Calculated properties

- a-In-Ga-Zn-O (In:Ga:Zn = 1:1:2) containing an H_i defect, 162-atom cell, configuration 8: DD-PBE0 + transition-state theory with r2SCAN prefactors (remark: a learned potential made the glass; the activation energy is too high, to judge by measurements) log10 D0 (cm²/s), q = +1, 100–400 °C -1.9
- interstitial hydrogen in amorphous indium zinc oxide (In:Zn = 1:2), 156-atom cell, configuration 6: HISS + transition-state theory with r2SCAN prefactors (remark: a learned potential made the glass; the activation energy is too high, to judge by measurements) log10 D0 (cm²/s), q = +1, 100–400 °C -0.3
- oxygen vacancy in amorphous In–Ga–Zn–O (In:Ga:Zn = 3:1:2), 168-atom cell, configuration 4: HSE06 + transition-state theory with r2SCAN prefactors (remark: a learned potential made the glass; not checked against measurements; corrected for the glass's own relaxation) log10 D0 (cm²/s), q = +2, 100–400 °C -0.2
- hydrogen interstitial in a-Ga2O3, 180-atom cell, configuration 7: r2SCAN + transition-state theory (remark: a learned potential made the glass; the activation energy is too high, to judge by measurements) log10 D0 (cm²/s), q = +1, 100–400 °C -2.0